Relaxed structures from a DFT study of a free-standing (010) film of 6 cation layers cut from polar orthorhombic (Pca21) ZrO2; polar axis c, 2×1 cell, bare, doped with 2 Al for Zr and 1 O vacancy per 54 Å² cell

They can include metastable forms, forms that only their symmetry keeps from distorting, and reference structures, such as a clean host or a free molecule. Many lattices were held, and may come from another functional. Learned potentials proposed many of the starting structures, and made any amorphous part.

A film (2 Al, 47 O and 22 Zr atoms), relaxed in r2SCAN+rVV10:
71
Lattice="10.1693 0 0 0 5.2732 0 0 0 29" pbc="T T F"
O 7.28 4.386 7.003
O 10.137 4.356 7.049
O 5.006 1.349 7.199
O 2.185 1.459 7.347
Zr 8.633 3.439 8.018
Zr 6.263 0.26 8.244
Zr 1.196 0.021 8.251
Zr 3.727 2.208 8.411
O 7.45 1.9 8.845
O 5.111 3.847 9.14
O 2.511 3.885 9.121
O 10.14 1.113 9.518
O 10.104 3.736 9.526
O 7.678 4.512 9.585
O 2.54 1.139 9.841
O 5.069 1.226 9.837
Zr 6.482 2.804 10.549
Zr 1.192 2.587 10.624
Zr 3.781 4.93 10.629
Zr 9.257 5.107 10.923
O 3.051 3.163 11.57
O 8.238 3.171 11.662
O 5.531 4.323 11.685
O 0.689 4.256 11.885
O 0.335 1.529 12.171
O 8.068 0.567 12.347
O 5.76 1.8 12.311
O 3.206 0.493 12.429
Zr 3.971 2.392 13.179
Zr 6.309 0.001 13.3
Zr 8.891 2.322 13.404
Zr 1.37 0.121 13.512
O 7.592 3.872 14.317
O 2.427 1.796 14.414
O 0.016 3.675 14.447
O 5.05 3.736 14.46
O 5.041 1.072 14.631
O 7.596 1.215 14.697
O 10.162 1.064 14.784
O 2.494 4.329 14.848
Zr 6.385 2.581 15.668
Zr 8.832 4.928 15.77
Zr 1.309 2.786 15.904
Zr 3.942 5.183 15.937
O 8.068 3.12 16.674
O 0.292 4.456 16.923
O 2.758 1.259 16.972
O 5.289 4 17.036
O 5.375 1.4 17.136
O 7.85 0.54 17.364
O 2.697 3.934 17.418
O 0.341 1.841 17.462
Zr 4.024 2.565 18.237
Zr 1.363 0.207 18.343
Zr 8.782 2.089 18.49
Zr 6.183 5.21 18.573
O 7.584 3.722 19.131
O 9.793 0.438 19.495
O 4.651 0.994 19.488
O 2.342 1.98 19.457
O 5.07 3.673 19.682
O 7.362 1.122 19.911
O 9.918 3.171 20.079
Al 8.716 4.517 20.307
O 2.158 4.671 20.264
Al 1.423 3.078 20.561
Zr 6.367 2.644 20.909
Zr 3.322 0.98 21.132
O 7.65 3.947 21.635
O 2.054 2.208 21.931
O 4.988 1.704 21.997

A film (2 Al, 47 O and 22 Zr atoms), relaxed in r2SCAN+rVV10:
71
Lattice="10.1693 0 0 0 5.2732 0 0 0 28.9" pbc="T T F"
O 7.233 4.405 7.014
O 10.099 4.368 7.044
O 4.981 1.37 7.216
O 2.161 1.465 7.36
Zr 8.589 3.445 8.014
Zr 1.166 0.02 8.247
Zr 6.234 0.283 8.271
Zr 3.703 2.22 8.429
O 7.41 1.921 8.88
O 2.477 3.887 9.154
O 5.071 3.868 9.169
O 10.115 1.13 9.496
O 10.064 3.743 9.509
O 7.646 4.531 9.578
O 2.517 1.143 9.85
O 5.036 1.253 9.865
Zr 1.183 2.601 10.602
Zr 6.415 2.833 10.593
Zr 3.754 4.943 10.673
Zr 9.205 5.135 10.882
O 3.051 3.184 11.638
O 8.205 3.22 11.646
O 5.541 4.425 11.682
O 0.662 4.281 11.814
O 0.338 1.552 12.157
O 8.021 0.63 12.307
O 3.137 0.571 12.445
O 5.685 1.889 12.394
Zr 6.29 0.061 13.339
Zr 3.866 2.385 13.33
Zr 8.848 2.348 13.354
Zr 1.329 0.049 13.453
O 0.003 3.71 14.339
O 7.616 3.938 14.319
O 5.082 3.76 14.455
O 2.569 3.973 14.452
O 5.071 1.085 14.741
O 10.158 1.103 14.676
O 7.622 1.262 14.718
O 2.546 1.381 14.761
Zr 6.409 2.652 15.686
Zr 8.884 4.976 15.748
Zr 1.224 2.72 15.76
Zr 3.781 5.045 15.812
O 8.169 3.186 16.68
O 0.503 4.506 16.689
O 2.828 3.445 16.964
O 5.352 4.134 17.005
O 5.695 1.575 17.274
O 0.428 1.758 17.347
O 8.087 0.524 17.449
O 3.034 0.788 17.436
Zr 4.14 2.531 18.219
Zr 1.263 0.157 18.392
Zr 8.889 2.185 18.477
Zr 6.348 5.168 18.561
O 0.225 3.68 19.227
O 7.783 3.712 19.29
O 4.871 0.96 19.489
O 5.21 3.635 19.609
O 10.026 0.916 19.725
O 2.565 2.16 19.883
O 7.472 1.086 20.03
O 2.474 4.849 20.205
Al 1.475 3.407 20.508
Al 3.565 0.899 20.682
Zr 8.962 4.595 20.767
Zr 6.189 2.465 20.956
O 0.286 3.762 21.738
O 7.413 3.755 21.828
O 4.622 1.638 21.886

A film (2 Al, 47 O and 22 Zr atoms), relaxed in r2SCAN+rVV10:
71
Lattice="10.1693 0 0 0 5.2732 0 0 0 28.9" pbc="T T F"
O 7.246 4.342 7.019
O 10.113 4.288 7.047
O 5.005 1.314 7.217
O 2.18 1.379 7.357
Zr 8.598 3.376 8.019
Zr 1.179 5.216 8.249
Zr 6.249 0.221 8.275
Zr 3.712 2.143 8.43
O 7.425 1.856 8.894
O 2.488 3.806 9.142
O 5.087 3.799 9.175
O 10.128 1.06 9.5
O 10.069 3.672 9.513
O 7.658 4.468 9.584
O 2.526 1.057 9.849
O 5.046 1.183 9.864
Zr 1.198 2.529 10.599
Zr 6.416 2.773 10.601
Zr 3.776 4.863 10.67
Zr 9.215 5.073 10.883
O 3.086 3.087 11.608
O 8.206 3.169 11.66
O 5.568 4.365 11.695
O 0.692 4.225 11.791
O 0.358 1.5 12.174
O 8.058 0.568 12.341
O 3.167 0.472 12.444
O 5.694 1.806 12.393
Zr 3.863 2.281 13.316
Zr 6.32 0.024 13.359
Zr 8.837 2.331 13.373
Zr 1.322 5.26 13.449
O 0.001 3.696 14.331
O 2.569 3.83 14.35
O 5.121 3.635 14.422
O 7.616 3.931 14.374
O 10.161 1.087 14.696
O 2.541 1.24 14.729
O 7.617 1.288 14.722
O 5.102 1.04 14.829
Zr 1.237 2.639 15.714
Zr 3.861 4.843 15.694
Zr 8.871 5.008 15.748
Zr 6.384 2.645 15.834
O 8.236 3.206 16.64
O 3.095 3.112 16.737
O 0.589 4.445 16.675
O 5.675 4.372 16.82
O 3.049 0.437 17.325
O 7.948 0.665 17.357
O 0.453 1.743 17.378
O 5.525 1.734 17.759
Al 3.768 1.968 17.847
Al 6.362 0.056 18.235
Zr 1.278 0.091 18.403
Zr 8.816 2.358 18.4
O 7.591 4.043 19.053
O 10.097 3.882 19.177
O 2.844 1.855 19.353
O 5.204 4.811 19.645
O 0.058 1.23 19.847
O 7.595 1.517 19.887
O 2.32 4.488 20.052
Zr 6.258 3.17 20.466
Zr 8.823 4.983 20.574
Zr 1.203 2.887 20.742
Zr 3.614 0.715 20.831
O 5.009 1.97 21.386
O 10.118 4.006 21.741
O 7.325 4.221 21.666
O 2.204 1.607 21.881

A film (2 Al, 47 O and 22 Zr atoms), relaxed in r2SCAN+rVV10:
71
Lattice="10.1693 0 0 0 5.2732 0 0 0 28.8" pbc="T T F"
O 7.279 4.331 7.014
O 10.146 4.288 7.05
O 5.025 1.293 7.218
O 2.204 1.378 7.369
Zr 8.632 3.368 8.016
Zr 6.28 0.208 8.271
Zr 1.212 5.207 8.258
Zr 3.745 2.134 8.436
O 7.456 1.844 8.88
O 2.522 3.798 9.157
O 5.117 3.786 9.171
O 10.162 1.044 9.513
O 10.107 3.655 9.513
O 7.692 4.454 9.58
O 2.563 1.052 9.86
O 5.082 1.172 9.866
Zr 1.229 2.515 10.61
Zr 6.455 2.757 10.596
Zr 3.806 4.853 10.675
Zr 9.248 5.048 10.887
O 3.109 3.088 11.631
O 8.255 3.136 11.644
O 5.602 4.355 11.678
O 0.721 4.206 11.807
O 0.398 1.477 12.186
O 8.075 0.55 12.322
O 5.722 1.81 12.396
O 3.193 0.469 12.456
Zr 6.327 0.01 13.347
Zr 3.89 2.28 13.338
Zr 8.881 2.285 13.358
Zr 1.378 5.228 13.466
O 0.05 3.647 14.331
O 7.645 3.877 14.306
O 5.121 3.674 14.418
O 2.614 3.839 14.419
O 0.04 1.048 14.711
O 7.654 1.216 14.714
O 5.117 1.039 14.789
O 2.588 1.232 14.778
Zr 1.289 2.609 15.737
Zr 6.416 2.628 15.734
Zr 8.907 4.931 15.694
Zr 3.901 4.867 15.808
O 8.301 3.109 16.578
O 0.632 4.429 16.662
O 3.149 3.144 16.795
O 5.719 4.33 16.818
O 8.138 0.502 17.38
O 0.543 1.787 17.445
O 3.066 0.539 17.502
O 5.688 1.628 17.471
Al 3.992 2.023 17.821
Al 6.451 0.023 18.249
Zr 1.176 0.045 18.396
Zr 8.777 2.276 18.373
O 7.5 3.861 19.035
O 9.999 3.861 19.188
O 4.029 2.244 19.526
O 5.196 4.807 19.597
O 7.389 1.306 19.695
O 10.116 1.228 19.851
O 2.249 4.547 20.024
Zr 6.047 2.98 20.387
Zr 8.626 4.903 20.556
Zr 3.855 0.731 20.802
Zr 1.079 2.998 20.763
O 2.278 1.699 21.602
O 7.16 4.074 21.575
O 5.301 1.659 21.704
O 9.971 4.013 21.786

A film (2 Al, 47 O and 22 Zr atoms), relaxed in r2SCAN+rVV10:
71
Lattice="10.1693 0 0 0 5.2732 0 0 0 28.9" pbc="T T F"
O 0.083 4.428 7.004
O 7.397 4.501 6.981
O 5.12 1.455 7.179
O 2.305 1.546 7.311
Zr 8.746 3.541 7.994
Zr 1.298 0.115 8.204
Zr 6.382 0.369 8.222
Zr 3.83 2.296 8.389
O 7.555 2.012 8.82
O 2.616 3.97 9.046
O 5.225 3.951 9.124
O 0.065 1.242 9.444
O 0.027 3.868 9.487
O 7.782 4.628 9.574
O 2.641 1.204 9.812
O 5.185 1.326 9.825
Zr 6.587 2.91 10.525
Zr 1.304 2.699 10.552
Zr 3.911 5.01 10.587
Zr 9.377 5.251 10.894
O 3.22 3.209 11.446
O 8.36 3.247 11.608
O 0.91 4.424 11.735
O 5.656 4.378 11.698
O 0.421 1.644 12.084
O 5.932 1.83 12.317
O 3.436 0.51 12.448
O 8.239 0.574 12.439
Zr 4.147 2.52 13.084
Zr 8.963 2.46 13.346
Zr 6.37 0.073 13.387
Zr 1.544 0.252 13.397
O 2.402 2.113 14.045
O 0.155 3.966 14.222
O 5.203 3.757 14.364
O 7.677 3.961 14.424
O 0.109 1.269 14.71
O 7.636 1.469 14.652
O 5.118 1.169 14.842
O 2.547 4.661 14.993
Al 6.384 2.681 15.236
Zr 1.38 2.885 15.643
Zr 8.978 5.16 15.619
Al 3.842 0.289 15.837
O 3.05 1.726 16.574
O 9.504 3.431 16.597
O 6.701 3.034 16.944
O 7.518 0.475 17.004
O 4.44 4.499 17.145
O 10.002 0.88 17.344
O 1.849 3.792 17.414
Zr 8.397 2.247 17.927
Zr 6.179 4.9 18.246
Zr 3.48 2.839 18.28
Zr 0.843 5.019 18.667
O 4.812 1.268 18.958
O 2.222 1.267 19.166
O 7.455 3.595 19.227
O 9.881 3.339 19.314
O 7.42 0.953 19.593
O 4.884 3.816 19.698
O 2.322 3.865 19.973
O 10.046 0.627 20.328
Zr 3.628 0.265 20.525
Zr 6.156 2.302 20.565
Zr 1.053 2.285 20.846
Zr 8.687 4.34 20.815
O 5.154 0.95 21.564
O 2.393 1.187 21.766
O 7.182 3.465 21.771
O 10.028 3.408 21.919

A film (2 Al, 47 O and 22 Zr atoms), relaxed in r2SCAN+rVV10:
71
Lattice="10.1693 0 0 0 5.2732 0 0 0 28.9" pbc="T T F"
O 7.607 4.445 6.987
O 5.119 1.406 7.138
O 0.293 4.365 7.14
O 2.354 1.561 7.36
Zr 6.446 0.321 8.083
Zr 8.934 3.499 8.074
Zr 1.349 0.213 8.356
Zr 3.861 2.292 8.401
O 7.645 1.93 8.613
O 5.194 3.976 9.017
O 2.608 3.978 9.178
O 0.105 1.543 9.385
O 7.785 4.472 9.592
O 5.271 1.319 9.713
O 0.031 4.174 9.686
O 2.695 1.262 9.97
Zr 6.663 2.834 10.332
Zr 4.07 4.984 10.605
Zr 1.287 2.899 10.668
Zr 9.255 0.283 10.975
O 7.437 1.322 11.461
O 5.67 4.005 11.638
O 3.086 3.373 11.665
O 10.035 2.068 11.955
O 0.818 4.818 11.951
O 4.592 0.922 12.227
O 8.242 4.242 12.272
Zr 6.514 0.166 13.1
Al 8.97 2.865 13.155
Zr 3.876 2.461 13.329
Al 1.151 5.09 13.672
O 7.652 1.948 13.933
O 5.128 3.822 14.207
O 2.454 3.968 14.228
O 2.518 1.201 14.272
O 10.106 3.654 14.299
O 0.083 0.949 14.596
O 5.215 1.215 14.659
O 7.451 4.647 14.773
Zr 6.565 2.786 15.481
Zr 3.839 5.007 15.504
Zr 1.253 2.548 15.568
Zr 9.16 5.009 15.872
O 3.14 3.052 16.38
O 8.374 3.069 16.527
O 0.785 4.296 16.666
O 5.426 4.191 16.81
O 3.146 0.493 17.224
O 0.445 1.598 17.22
O 5.903 1.686 17.163
O 8.198 0.463 17.481
Zr 4.218 2.505 17.999
Zr 6.303 5.221 18.345
Zr 1.406 0.145 18.392
Zr 8.886 2.254 18.352
O 7.626 3.729 19.131
O 10.16 3.841 19.112
O 2.606 1.867 19.308
O 5.017 1.119 19.398
O 5.055 3.766 19.46
O 0.047 1.192 19.804
O 7.607 1.217 19.887
O 2.385 4.519 20.074
Zr 8.822 4.811 20.553
Zr 6.291 2.641 20.709
Zr 1.206 2.88 20.686
Zr 3.576 0.778 20.893
O 7.304 4.048 21.632
O 10.134 3.974 21.746
O 2.234 1.736 21.913
O 5.08 1.652 21.892

A film (2 Al, 47 O and 22 Zr atoms), relaxed in r2SCAN+rVV10:
71
Lattice="10.1693 0 0 0 5.2732 0 0 0 28.9" pbc="T T F"
O 7.506 4.542 7.013
O 5.066 1.508 7.21
O 0.217 4.421 7.179
O 2.308 1.576 7.476
Zr 8.82 3.576 8.07
Zr 6.372 0.411 8.162
Zr 1.301 0.201 8.43
Zr 3.809 2.352 8.504
O 7.595 2.003 8.698
O 5.162 4.048 9.13
O 2.566 4.005 9.256
O 0.052 1.443 9.504
O 7.727 4.543 9.617
O 10.129 4.092 9.726
O 5.225 1.393 9.784
O 2.641 1.307 10.094
Zr 6.671 2.905 10.47
Zr 4.015 5.045 10.673
Zr 1.193 2.874 10.775
Zr 9.203 0.241 11.015
O 7.376 1.263 11.511
O 2.946 3.52 11.784
O 5.505 3.932 11.781
O 9.952 1.981 12.016
O 0.66 4.681 12.056
O 4.598 0.989 12.241
O 8.067 4.069 12.189
Zr 6.436 0.145 13.131
Al 8.876 2.813 13.171
Zr 3.809 2.543 13.325
Al 1.191 5.018 13.733
O 2.283 1.311 13.855
O 7.611 1.854 13.984
O 10.024 3.51 14.341
O 5.025 3.886 14.391
O 5.177 1.26 14.582
O 2.443 4.01 14.636
O 0.033 0.747 14.698
O 7.412 4.526 14.792
Zr 1.136 2.309 15.547
Zr 6.493 2.694 15.505
Zr 4.053 5.184 15.797
Zr 9.106 4.823 15.976
O 2.965 1.721 16.406
O 8.208 2.899 16.644
O 0.593 3.904 16.788
O 5.427 1.287 17.032
O 5.412 3.912 16.965
O 0.249 1.2 17.234
O 7.955 0.329 17.492
O 3.063 4.433 17.53
Zr 3.969 2.549 18.018
Zr 8.796 2.026 18.429
Zr 1.27 5.038 18.453
Zr 6.2 5.163 18.512
O 2.483 1.5 19.164
O 7.5 3.529 19.239
O 10.051 3.568 19.209
O 4.971 1.349 19.389
O 4.952 3.968 19.801
O 10.091 0.914 19.895
O 7.48 1.006 19.953
O 2.256 4.193 20.17
Zr 8.76 4.555 20.677
Zr 3.645 0.442 20.756
Zr 1.148 2.535 20.758
Zr 6.19 2.526 20.836
O 2.294 1.377 21.83
O 10.045 3.593 21.816
O 7.274 3.843 21.799
O 5.091 1.283 21.887
